Simulation summary

r2SCAN run on amorphous phase of InGaZnO4 (3 K/ps quench), O atom (bonded to 3 In and 1 Zn; 3.54 Å from the defect) at an O vacancy (charge 0; the missing O was bonded to 2 In and 1 Ga; nearest metals Ga at 1.6 Å, In at 1.8 Å, In at 2.4 Å, Ga at 3.3 Å and Zn at 3.4 Å) (remark: not checked against measurements; a learned potential made the glass; with the core hole its sign may differ) finished: initial-state O 1s core-level binding energy shift relative to the O average in the defect-free film = 0.03 eV, O 1s BE shift (initial state only, same atom, defective minus pristine) = -0.12 eV